DFT results

* monoclinic ordered Ge₀.₃₁₂₅Si₀.₆₈₇₅ in Pm, substitutional gallium on the germanium site (GaGe) (site 3 of 5), 1 out of 10: PBEsol a-axis lattice constant 6.780 Å, b-axis lattice constant 3.871 Å, unit cell dimension c 12.97 Å, average bond length at the dopant site (4 nearest neighbors) 2.415 Å, per-atom volume change ΔV/V0 0.099 %
* trigonal HfTi₂N₃ in P3̄m1, neutral vacant nitrogen site (VN) (next to 3 Hf and 3 Ti), 24 atoms per supercell: LAK density of states N(E) averaged over approximately EF ± 0.4 eV 0.404 states/eV per atom
* GaAl5P3As3 in P1, Sb substituting for As (site 2 of 3), 1 in 6: SevenNet-0 (machine-learned potential) substitution energy E_sub 0.81 eV
* monoclinic Ga₃AlN₂P₂ (010) in Cm, thickness t = 8.8 Å: PBEsol valence band maximum below the vacuum level 5.38 eV